{"compound": "the reaction Rh(CO)* → Rh* + CO* on Rh(211)", "method": "rev-vdW-DF2", "Rh-C distance in the transition state (breaking bond) [Å]": 2.53, "magnitude of the transition state's imaginary frequency (rigid slab) [cm-1]": 118, "net Bader charge on the adsorbate in the transition state [e]": -0.16, "zero-point correction to the forward barrier [eV]": 0.00}